DFT results

Formula	Symmetry	Case	Theory	Remark	Principal ²⁷Al hyperfine value (smallest in size) [MHz]	Principal ²⁷Al hyperfine value (middle in size) [MHz]	Principal ²⁷Al hyperfine value (largest in size) [MHz]
wurtzite AlN	P63mc	Be on Al's site next to Hf on Al's site, charge -1, spin 1/2, about C1 symmetry, nucleus: Al with 4 N at 1.87 to 1.90 Å, 3.35 Å from the atom with the most spin	HSE06	the isotropic part lacks core polarization	39.1	39.2	45.4
α-Al2O3	R-3c	Ge on Al's site next to N on O's site, charge +1, spin 1/2, about C1 symmetry, nucleus: Al with 5 O at 1.82 to 1.98 Å and 1 N at 2.05 Å, 2.05 Å from the atom with the most spin	HSE06	the isotropic part lacks core polarization	0.61	-7.21	-7.32